Calculated properties

[GGA-PBEsol] Cs2Mn3Se4 (space group Ibam, #72), neutral manganese monovacancy (V_Mn) (site 1 of 2), 36-atom host supercell (remark: not the ground state; doubtful: it relaxed to a cell whose proportions differ from the given one's by over 8%): net μ_spin per cell = 53 μ_B, maximum site-projected spin moment = 4.298 μ_B
[r²SCAN] Bi4As3 (space group R-3m, #166), lead-on-bismuth substitution (Pb_Bi) (3-fold site), substituted fraction x = 1/16: density of states within about 0.4 eV of the Fermi energy = 0.486 states/eV per atom
[GGA-PBEsol] BaInP (space group P4/nmm, #129), neutral indium monovacancy (V_In), 24-atom supercell, referenced to the pure elements: E_f = 1.59 eV
[r²SCAN] Pt2Ag3 (space group P2/m, #10), neutral silver monovacancy (V_Ag) (site 3 of 3), 30-atom host supercell: average outward movement of the atoms coordinating the defect site = -0.041 Å, greatest distance moved by any host atom = 0.201 Å
[HSE06] Ti2Rh (space group I4/mmm, #139), (110) facet, film 6.4 angstroms in thickness: density of states within about 0.2 eV of the Fermi energy = 0.885 states/eV per atom
[HSE06] silicon carbide, phosphorus-on-silicon substitution (P_Si) in a sheet, 6.25% P doping: IP = 3.34 eV
[WC] Li4CuNBr2 (space group Immm, #71): electron band mass = 0.37 m_e
[GGA-PBEsol] Fe6CoPd5 (space group Immm): density of states within about 0.4 eV of the Fermi energy = 0.806 states/eV per atom, spin polarization around the Fermi energy = -52.84 %, arithmetic mean of the Voigt and Reuss shear moduli = 84.83 GPa, Young's modulus (Voigt–Reuss–Hill average) = 222.8 GPa, maximum site-projected spin moment = 2.897 μ_B, ν (Hill average) = 0.313
[PBEsol+DMFT] Mg3CrN4 (space group Pmn21, #31), silicon-on-nitrogen substitution (Si_N) (site 1 of 3), 12.5% Si doping: maximum long-time d-shell magnetic moment in the paramagnetic phase = 0.143 μ_B, maximum equal-time d-shell moment = 1.766 μ_B
[GGA-PBEsol] MgSc3Ru2 (space group P4/mmm, #123): V/N = 18.4 Å³/atom
[r²SCAN+rVV10] ScAgZrSe4 (space group Imma, #74), tellurium-on-selenium substitution (Te_Se) (next to 1 Ag, 2 Sc and 1 Zr), substituted fraction x = 1/32: substitution energy E_sub = 0.90 eV
[r²SCAN] Ni4ZnO5 (space group Immm, #71), (001) facet, film 21.9 angstroms in thickness (remark: not the ground state): electron affinity χ = 4.26 eV